DFT results

compound, symmetry, method, remark, enthalpy of formation [eV atom⁻¹]
HfCoGa2, Cmcm, vdW-DF2, -, -0.3
Ga2SnI6, R3, SevenNet-0+D3(BJ) (machine-learned potential), -, -0.8
tetragonal CoW4Ta5, "P4/mmm, No. 123", LDA, doubtful: it includes the strain energy of another functional's geometry, -0.1
orthorhombic MoTiGe2Si2, "F222, No. 22", optB88-vdW, -, -0.2
tetragonal Cr3Nb2, "I4/mmm, No. 139", MS-B86bl, doubtful: it includes the strain energy of another functional's geometry, 0.1
Cu3AgZn2Si2Te8, C2, r2SCAN, -, -0.2
orthorhombic VNb4B6, "Cmmm, No. 65", RPA@PBEsol, doubtful: it includes the strain energy of another functional's geometry, -0.8
orthorhombic In6Ca2SiGe, "Amm2, No. 38", HSE06, doubtful: it includes the strain energy of another functional's geometry, -0.1
Zn3SiGe2C3S3, P31c, PET-OMat-S (machine-learned potential), -, 0.0
hexagonal Co3TiB2, "P6/mmm, No. 191", PBEsol, -, -0.5
monoclinic Au5Pd4, "C2/m, No. 12", vdW-DF, -, -0.1
Ga4Se3S2, C2/m, TM, doubtful: it includes the strain energy of another functional's geometry, -0.5
cubic InCuNi2, "Fm-3m, No. 225", LDA, doubtful: it includes the strain energy of another functional's geometry, -0.1
NiSb2Se6, C2/m, optPBE-vdW, doubtful: it includes the strain energy of another functional's geometry, -0.1
trigonal Co2Ni5SiGe3, "P3m1, No. 156", WC, doubtful: it includes the strain energy of another functional's geometry, -0.3
tetragonal Sn2MoNb5, "P-4m2, No. 115", r2SCAN, -, -0.2